Simulation summary

Mn2SrSiP in P4/mmm | r2SCAN meta-GGA | average volume per atom: 19.3 Å3/atom
Cu2SiSe3 in Imm2 | HSE06 hybrid DFT | average volume per atom: 21.0 Å3/atom